| Compound | System | Functional | Remark | Binding energy (positive if bound) relative to interstitial H 5.2 Å into the amorphous Al2O3, Fermi level at mid-gap of amorphous InGaZnO4 [eV] |
|---|---|---|---|---|
| O vacancy with added H near the amorphous Al2O3/amorphous InGaZnO4 interface | 2.0 Å into the a-Al2O3 from interface 1 | hybrid DFT (HSE06) | one site in one model; a lower structure may be missing; the passivant doesn't stay bonded at the defect; binding against interstitial H probably comes from the glass's unlike sites, not an attraction; includes a wider rearrangement of the stack; its depth differs with its charge; not checked against measurements | 1.55 |